Calculated properties

HSE06 gives a film, in (100) orientation, of Ni2InSn2 (about 9 Å thick ({100} on the underlying tetragonal axes), with Si for the outermost Sn) a density of states within about 0.2 eV of the Fermi energy of 0.364 states/eV per atom.
HISS predicts that the (1 0 1) tetragonal SrGa6 surface (P4/nbm, no. 125) (4.8 Å film) has a density of states within about 0.2 eV of the Fermi energy of 0.302 states/eV per atom.
HSE06 gives a (100) film of SrPdAl3 (about 13 Å thick, with Sn for the outermost Al) a density of states within about 0.2 eV of the Fermi energy of 0.399 states/eV per atom.
r²SCAN gives the (1 0 0) monoclinic Ca2Ni2Ga3 surface (C2/m, no. 12) (13.4 Å film) a density of states within about 0.2 eV of the Fermi energy of 0.549 states/eV per atom.
PBEsol predicts that the (1 0 0) tetragonal Fe4CoPdNi2 surface (I4mm, no. 107) (3.6 Å film) has a density of states within about 0.2 eV of the Fermi energy of 1.083 states/eV per atom, a spin polarization around the Fermi energy of -64.97 % and a highest spin magnetic moment among all atomic sites of 2.962 μ_B.
r2SCAN+rVV10 predicts that a two-dimensional (2D) nanosheet of tetragonal FeCuO (P4/nmm, no. 129) (1 layer) (remark: not the ground state) has a density of states within about 0.2 eV of the Fermi energy of 0.573 states/eV per atom, a spin polarization around the Fermi energy of -83.36 % and a highest spin magnetic moment among all atomic sites of 3.607 μ_B.
HSE06 gives the (10-10) hexagonal Pd6Sn2Si surface (P-62m, no. 189) (6.0 Å film) a density of states within about 0.2 eV of the Fermi energy of 0.253 states/eV per atom.
r²SCAN gives the (11-20) hexagonal BaAuSn surface (P63/mmc, no. 194) (7.0 Å film) (remark: doubtful) a density of states within about 0.2 eV of the Fermi energy of 1.019 states/eV per atom.
HSE06 predicts that the (0 0 1) monoclinic Ta2NbMo8 surface (C2/m, no. 12) (13.7 Å film) has a density of states within about 0.2 eV of the Fermi energy of 0.515 states/eV per atom.
PBEsol predicts that tetragonal Co2NiAl (I-4m2, no. 119) has a density of states within about 0.2 eV of the Fermi energy of 0.935 states/eV per atom, an avg. Fermi velocity vF of 2.210 10⁵ m/s, a spin polarization around the Fermi energy of -57.51 % and a highest spin magnetic moment among all atomic sites of 1.372 μ_B.
HSE06 gives the (010) surface of Y6CSe5 (C2/m) (5.9 Å film) a density of states within about 0.2 eV of the Fermi energy of 0.475 states/eV per atom.
optPBE-vdW predicts that the (110) surface of Ba2Sr6Ca (C2/m) (10.8 Å film) has a density of states within about 0.2 eV of the Fermi energy of 1.552 states/eV per atom.
EV93 predicts that hexagonal Ru3Ni (P-6m2, no. 187) has a density of states within about 0.2 eV of the Fermi energy of 0.987 states/eV per atom and an avg. Fermi velocity vF of 3.963 10⁵ m/s.
r²SCAN gives monoclinic HfTaNiSi2 (C2/m, no. 12) a density of states within about 0.2 eV of the Fermi energy of 0.447 states/eV per atom.
HSE06 gives the (1 1 0) cubic MgScZnIn surface (F-43m, no. 216) (7.2 Å film) a density of states within about 0.2 eV of the Fermi energy of 0.460 states/eV per atom.
r2SCAN+rVV10 predicts that the (0 1 0) orthorhombic Ti3Ru surface (Immm, no. 71) (8.9 Å film) has a density of states within about 0.2 eV of the Fermi energy of 1.058 states/eV per atom.